First-principles data

Q: What does r²SCAN on HSE06 geometries give for an Al-for-Si substitution neighboring interstitial K in alpha-quartz silicon dioxide (P3₂21) (charge +1, spin 1/2, about C1 symmetry, nucleus: O with 2 Si at 1.61 to 1.63 Å, 4.84 Å from the atom with the most spin) (remark: HSE06, which gave the structure, may spread the hole too far; in a test radical the isotropic part was over 25% off the all-electron value)?
A: The Fermi contact hyperfine coupling a_iso of ¹⁷O is -9.05 MHz and the axial component of the ¹⁷O hyperfine tensor, (A∥ − A_iso)/2 is -3.99 MHz.

Q: What does r²SCAN on HSE06 geometries give for a Pd-for-Ge substitution in rutile germanium oxide (P4₂/mnm) (charge -1, spin 1/2, about C2h symmetry, nucleus: O with 3 Ge at 1.84 to 1.90 Å, 4.4 Å from the atom with the most spin, mean of 2 alike) (remark: in a test radical the isotropic part was over 25% off the all-electron value)?
A: The Fermi contact hyperfine coupling a_iso of ¹⁷O is -22.9 MHz and the axial component of the ¹⁷O hyperfine tensor, (A∥ − A_iso)/2 is -2.12 MHz.

Task: estimate the r²SCAN on HSE06 geometries result for a Hf-for-Al substitution neighboring a La-for-Al substitution in sapphire (aluminium oxide) (charge +2, spin 1/2, about C1 symmetry, nucleus: O with 4 Al at 1.88 to 2.23 Å and 1 O at 2.08 Å, with the most spin) (remark: in a test radical the isotropic part was over 25% off the all-electron value).
Answer: Fermi contact hyperfine coupling a_iso of ¹⁷O -77.3 MHz and axial component of the ¹⁷O hyperfine tensor, (A∥ − A_iso)/2 -75.8 MHz

Q: What does DD-PBE0 on HSE06 geometries give for Sn on Hf's site next to Y on Hf's site in monoclinic HfO2 (P21/c) (charge +1, spin 1, about C1 symmetry, nucleus: O with 3 Hf at 2.05 to 2.21 Å, 2.59 Å from the atom with the most spin)?
A: The Fermi contact hyperfine coupling a_iso of ¹⁷O is -8.41 MHz, the axial component of the ¹⁷O hyperfine tensor, (A∥ − A_iso)/2 is -8.88 MHz, the ¹⁷O NQCC is -2.39 MHz and the net spin within the atom's Voronoi cell is 0.104 electrons.

Task: estimate the HSE06 hybrid DFT result for La on Zr's site next to interstitial H in HfZrO4 (Pc) (polar orthorhombic phase, Hf and Zr in alternate (001) planes, charge +1, spin 1/2, about C1 symmetry, nucleus: O with 1 Zr at 2.13 Å, 2 Hf at 2.15 to 2.24 Å and 1 La at 2.46 Å, 4.68 Å from the atom with the most spin) (remark: a lower, rearranged state exists).
Answer: Fermi contact hyperfine coupling a_iso of ¹⁷O -3.48 MHz, axial component of the ¹⁷O hyperfine tensor, (A∥ − A_iso)/2 -2.70 MHz, ¹⁷O NQCC -1.77 MHz, quadrupole asymmetry parameter 0.71, net spin within the atom's Voronoi cell 0.015 electrons and site-projected net spin of s character (PAW sphere) 0.001 electrons

Q: What does r²SCAN on HSE06 geometries give for a Ga-for-Zr substitution neighboring a Ga-for-Zr substitution in monoclinic zirconium oxide (charge -1, spin 1/2, about C1 symmetry, nucleus: O with 1 Ga at 1.91 Å and 2 Zr at 2.17 to 2.22 Å, 2.5 Å from the atom with the most spin) (remark: this charge is never the stable one; in a test radical the isotropic part was over 25% off the all-electron value)?
A: The Fermi contact hyperfine coupling a_iso of ¹⁷O is -32.4 MHz and the axial component of the ¹⁷O hyperfine tensor, (A∥ − A_iso)/2 is -24.7 MHz.

Task: estimate the DD-PBE0 on HSE06 geometries result for a Mg-for-Ga substitution neighboring a Sn-for-Ga substitution in β-gallia (C2/m) (charge +1, spin 1/2, on the Ga site with 6 O at a mean 2.00 Å and the Ga site with 6 O at a mean 2.00 Å, about C1 symmetry, nucleus: O with 3 Ga at 1.85 to 1.93 Å, 2.76 Å from the atom with the most spin).
Answer: Fermi contact hyperfine coupling a_iso of ¹⁷O -5.31 MHz, axial component of the ¹⁷O hyperfine tensor, (A∥ − A_iso)/2 -5.72 MHz, ¹⁷O NQCC 6.66 MHz and net spin within the atom's Voronoi cell 0.029 electrons

Task: estimate the PBEsol on HSE06 geometries result for a Ti-for-Mg substitution neighboring a vacant Mg site in B1 magnesia (charge -2, spin 1, about C2v symmetry, nucleus: O with 6 Mg at 2.09 to 2.11 Å, 4.65 Å from the atom with the most spin, mean of 4 alike).
Answer: Fermi contact hyperfine coupling a_iso of ¹⁷O -1.64 MHz, axial component of the ¹⁷O hyperfine tensor, (A∥ − A_iso)/2 -0.13 MHz, ¹⁷O NQCC -0.09 MHz and net spin within the atom's Voronoi cell 0.001 electrons